Calculated properties

According to ωB97M-V//ωB97X-D3(BJ), the gas-phase ion-pair formation e⁻ + Si(NMe2)3(OH) → Si(NMe2)3⁺ + OH⁻ + e⁻ (remark: not checked against measurements) has a thermochemical onset at 0 K of 8.87 eV.
According to PBE0-D3(BJ)//ωB97X-D3(BJ), the gas-phase dissociative ionization e⁻ + InMeI → InI⁺ + CH3 + 2 e⁻ (remark: not checked against measurements) has a thermochemical onset at 0 K of 9.40 eV.
According to PBE0-D3(BJ)//ωB97X-D3(BJ), the gas-phase dissociative ionization e⁻ + CH2Ph → Ph⁺ + CH2 + 2 e⁻ (parent molecule: benzyl radical) (remark: not checked against measurements) has a thermochemical onset at 0 K of 13.51 eV.
At the r2SCAN-D4//ωB97X-D3(BJ) level, electron-impact cracking of SiH3(NSi2H6) gas to SiH3⁺ + NSi2H6 + 2e⁻ (remark: not checked against measurements) shows a thermochemical onset at 0 K of 12.63 eV.
At the ωB97M-V//ωB97X-D3(BJ) level, the gas-phase ion-pair formation e⁻ + Hacnac → CH3C(O)CHC(CH3)NH⁻ + CH3⁺ + e⁻ (parent molecule: 4-methylamino-3-penten-2-one) (remark: not checked against measurements) shows a thermochemical onset at 0 K of 10.76 eV.
At the ωB97M-V//ωB97X-D3(BJ) level, the electron-attachment-induced fragmentation of vapor-phase C2HF5 into CF3CHF⁻ and neutral F (parent molecule: pentafluoroethane) (remark: not checked against measurements) shows a thermochemical onset at 0 K of 3.53 eV.
At the B2GP-PLYP-D3(BJ)//ωB97X-D3(BJ) level, the gas-phase dissociative ionization e⁻ + Ru(EtCp)Me(CO)2 → RuMe(CO)2 + EtCp⁺ + 2 e⁻ (remark: not checked against measurements; a ground state's spin is unsure) shows a thermochemical onset at 0 K of 12.47 eV.
At the PBE0-D3(BJ)//ωB97X-D3(BJ) level, the gas-phase dissociative electron attachment e⁻ + WO2Me → W(O)Me + O⁻ (remark: not checked against measurements) shows a thermochemical onset at 0 K of 5.90 eV.
According to ωB97M-V//ωB97X-D3(BJ), the gas-phase dissociative ionization e⁻ + GeMe2(OMe) → GeMe(OMe) + CH3⁺ + 2 e⁻ (remark: not checked against measurements) has a thermochemical onset at 0 K of 11.22 eV.
At the r2SCAN-D4//ωB97X-D3(BJ) level, the gas-phase ion-pair formation e⁻ + SiH2F(NsBu2) → SiH2F⁻ + NsBu2⁺ (rearranged) + e⁻ (remark: not checked against measurements) shows a thermochemical onset at 0 K of 7.12 eV.
According to r2SCAN-D4//ωB97X-D3(BJ), the gas-phase dissociative electron attachment e⁻ + SnMe(NMe2) → Sn(NMe2)⁻ + CH3 (remark: not checked against measurements) has a thermochemical onset at 0 K of 1.48 eV.
According to B2GP-PLYP-D3(BJ)//ωB97X-D3(BJ), the gas-phase dissociative electron attachment e⁻ + ScH(NHMe)2 → Sc(NHMe)2 + H⁻ (remark: not checked against measurements) has a thermochemical onset at 0 K of 2.59 eV.
According to B2GP-PLYP-D3(BJ)//ωB97X-D3(BJ), the gas-phase dissociative ionization e⁻ + Si(SiCl3)Cl → SiCl⁺ + SiCl3 + 2 e⁻ (remark: not checked against measurements) has a thermochemical onset at 0 K of 9.81 eV.
At the PBE0-D3(BJ)//ωB97X-D3(BJ) level, the gas-phase dissociative electron attachment e⁻ + Te(vinyl)Cl → TeCl⁻ + C2H3 (remark: not checked against measurements) shows a thermochemical onset at 0 K of 0.34 eV.
According to r2SCAN-D4//ωB97X-D3(BJ), the gas-phase dissociative electron attachment e⁻ + SOF2 → SF2 + O⁻ (remark: not checked against measurements) has a thermochemical onset at 0 K of 4.28 eV.
At the ωB97M-V//ωB97X-D3(BJ) level, the gas-phase ion-pair formation e⁻ + Hf(MeCp)2Me(OMe) → Hf(MeCp)Me(OMe)⁺ + MeCp⁻ + e⁻ (remark: not checked against measurements) shows a thermochemical onset at 0 K of 8.23 eV.
At the PBE0-D3(BJ)//ωB97X-D3(BJ) level, the gas-phase dissociative ionization e⁻ + MoCl3(OEt) → MoCl3 + OEt⁺ (rearranged) + 2 e⁻ (remark: not checked against measurements) shows a thermochemical onset at 0 K of 9.59 eV.
At the CCSD(T)//ωB97X-D3(BJ) level, dissociative ionization of gas-phase MnI(CO)2 by electron impact to give Mn(CO)2⁺ + I + 2e⁻ (remark: not checked against measurements) shows a thermochemical onset at 0 K of 9.57 eV.
At the B2GP-PLYP-D3(BJ)//ωB97X-D3(BJ) level, the gas-phase dissociative ionization e⁻ + BCl2(NHtBu) → BCl2⁺ + NHtBu + 2 e⁻ (remark: not checked against measurements) shows a thermochemical onset at 0 K of 12.84 eV.
At the PBE0-D3(BJ)//ωB97X-D3(BJ) level, the gas-phase dissociative ionization e⁻ + AlBr3(C2H4) → AlBr3⁺ + C2H4 + 2 e⁻ (remark: not checked against measurements) shows a thermochemical onset at 0 K of 10.84 eV.
At the B2GP-PLYP-D3(BJ)//ωB97X-D3(BJ) level, dissociative electron ionisation of an isolated MoCl2Br2 molecule giving neutral MoCl2Br, Br⁺ and 2 outgoing electrons (remark: not checked against measurements) shows a thermochemical onset at 0 K of 14.67 eV.
According to CCSD(T)//ωB97X-D3(BJ), the gas-phase dipolar dissociation e⁻ + CHF2OCH3 → CHF2O⁻ + CH3⁺ + e⁻ (parent molecule: difluoromethyl methyl ether) (remark: not checked against measurements) has a thermochemical onset at 0 K of 10.00 eV.
At the B2GP-PLYP-D3(BJ)//ωB97X-D3(BJ) level, the gas-phase dissociative ionization e⁻ + GeMe3(SMe) → GeMe2(SMe) + CH3⁺ + 2 e⁻ (remark: not checked against measurements) shows a thermochemical onset at 0 K of 13.05 eV.
According to r2SCAN-D4//ωB97X-D3(BJ), the gas-phase ion-pair formation e⁻ + Sb(NMe2)2 → Sb(NMe2)⁺ + NMe2⁻ + e⁻ (remark: not checked against measurements) has a thermochemical onset at 0 K of 8.32 eV.
At the CCSD(T)//ωB97X-D3(BJ) level, the gas-phase dissociative ionization e⁻ + MoMe2 → MoMe + CH3⁺ + 2 e⁻ (remark: not checked against measurements) shows a thermochemical onset at 0 K of 12.11 eV.
According to B2GP-PLYP-D3(BJ)//ωB97X-D3(BJ), the gas-phase dissociative electron attachment e⁻ + Ti(MeCp)I3 → Ti(MeCp)I2⁻ + I (remark: not checked against measurements) has a thermochemical onset at 0 K of 1.14 eV.
According to PBE0-D3(BJ)//ωB97X-D3(BJ), the gas-phase dissociative ionization e⁻ + InCl2(OSiMe3) → InCl(OSiMe3)⁺ + Cl + 2 e⁻ (remark: not checked against measurements) has a thermochemical onset at 0 K of 11.13 eV.
According to r2SCAN-D4//ωB97X-D3(BJ), O⁻ production by DEA to gas-phase AsOF2 with AsF2 as the neutral fragment (remark: not checked against measurements) has a thermochemical onset at 0 K of 2.12 eV.
According to PBE0-D3(BJ)//ωB97X-D3(BJ), the gas-phase dissociative ionization e⁻ + TiMe2 → TiMe⁺ + CH3 + 2 e⁻ (remark: not checked against measurements) has a thermochemical onset at 0 K of 9.05 eV.
According to ωB97M-V//ωB97X-D3(BJ), the PF3⁻ + Pd(PF3)2 fragmentation channel in DEA to gaseous Pd(PF3)3 (remark: not checked against measurements) has a thermochemical onset at 0 K of 1.32 eV.
According to B2GP-PLYP-D3(BJ)//ωB97X-D3(BJ), dissociative electron ionisation of an isolated IrOCl3 molecule giving neutral IrOCl2, Cl⁺ and 2 outgoing electrons (remark: not checked against measurements) has a thermochemical onset at 0 K of 15.03 eV.
At the B2GP-PLYP-D3(BJ)//ωB97X-D3(BJ) level, the gas-phase dissociative electron attachment e⁻ + MoF3Cl3 → MoF2Cl3⁻ + F (remark: not checked against measurements) shows a thermochemical onset at 0 K of -0.67 eV.